GeGa4STe6 [P-3m1] by optB88-vdW => density of states N(E) averaged over approximately E_F ± 0.4 eV 0.424 states/eV per atom